DFT results

Calculations on a BFe(001) slab in Cmcm (slab thickness = 5.9 Å) with r²SCAN yield a work function of 4.98 eV. As measured, BFe (Pnma) has a work function of 3.6 eV.
With PBE, we obtain for the (110) surface of rock-salt TiN in Fm-3m (9.0 Å film) a work function of 3.07 eV. In the lab, TiN (Fm-3m) shows a work function of 3.74 eV (approximate value).
With r²SCAN, we obtain for a (100) film of FeCoNi (about 12 Å thick ({0001} on the underlying hexagonal axes), with Pt for the outermost Co) (remark: doubtful) a work function of 5.08 eV.
Calculations on a Cu$_{3}$Ni$_{2}$(100) slab in C2/m (slab thickness = 10.8 Å) with r2SCAN+rVV10 yield a work function of 4.90 eV.
With PBEsol, we obtain for a GeSiTh$_{2}$(010) slab in Pmc2$_{1}$ (slab thickness = 5.9 Å) a work function of 3.27 eV.
With PW91, we obtain for an orthorhombic FeTe$_{2}$(010) slab (slab thickness = 9.2 Å) (remark: doubtful) a work function of 4.59 eV.
With PBEsol, we obtain for the (110) surface of GdYN2 in P4/mmm (4.9 Å film) a work function of 2.54 eV.
With PBEsol, we obtain for a C$_{3}$HfTa$_{2}$(001) slab in Immm (slab thickness = 14.4 Å) a work function of 4.31 eV.
Calculations on a löllingite-type As$_{2}$Ru(100) slab (slab thickness = 13.6 Å) with LDA yield a work function of 5.00 eV.
Calculations on the (11-20) surface of NiAg in P-6m2 (6.8 Å film) with PBE yield a work function of 4.33 eV.
With LDA, we obtain for a fcc Cu(001) slab (slab thickness = 5.4 Å) a work function of 5.02 eV. In the lab, the (001) surface of Cu (Fm-3m) shows a work function of 4.6 eV (single crystal, (001) face).
With PBE, we obtain for a CdCuGe(010) slab in Ima2 (slab thickness = 6.3 Å) a work function of 4.16 eV.